Calculated properties

## Ce₃LuTe₂SeS in Pm
DFT (PBEsol) results
mean distance from the Ce site to its 6 nearest neighbours: 2.990 Å